formula & space group & theory & E_mix (ref. Ta₂O₅ and Nb₂O₅, both Pmmn) [meV atom⁻¹] \\
\hline
Ta3NbO10 & Pm & DFT-PBEsol & 0.976 \\